Simulation summary

BiCoSbO6 in P42nm, tetragonal
functional: r2SCAN+U
Bi 6s projected DOS at the Fermi level (states/eV per Bi atom): 0.001
Bi 6p projected DOS at the Fermi level (states/eV per Bi atom): 0.001
Co 3d projected DOS at the Fermi level (states/eV per Co atom): 0.15
Sb 5s projected DOS at the Fermi level (states/eV per Sb atom): 0.001
Sb 5p projected DOS at the Fermi level (states/eV per Sb atom): 0.001
O 2p projected DOS at the Fermi level (states/eV per O atom): 0.011

Ta4WMo3 in Pmmm, orthorhombic
functional: r2SCAN
avg. Bader charge (Ta): 0.60 e
avg. Bader charge (W): -0.78 e
avg. Bader charge (Mo): -0.54 e

Hf3Cu4Si2 in P-62m
functional: r2SCAN
hafnium electric field gradient (V_zz): -8.54 ×10²¹ V/m²
EFG asymmetry parameter η at the Hf site: 0.26
modulus of the hafnium nuclear quadrupole coupling e²Qq/h: 696 MHz
highest Hf NQR frequency: 148 MHz
silicon electric field gradient (V_zz): -1.56 ×10²¹ V/m²
EFG asymmetry parameter η at the Si site: 0.00

CaRhSi4 in C2/m, monoclinic
functional: r2SCAN
Im ε_inter at ħω = 0.5 eV: 26
Im ε_inter at ħω = 0.75 eV: 17
Im ε_inter at ħω = 1 eV: 17
Im ε_inter at ħω = 1.25 eV: 22
Im ε_inter at ħω = 1.5 eV: 24
Im ε_inter at ħω = 2 eV: 23